Simulation summary

- spinel ZnTi2O4, under biaxial strain of +1% in the (111) plane: DFT (r2SCAN) volume 11 Å^3/atom
- tetragonal MgBi2O6 [P-421m]: SCAN volume 13 Å^3/atom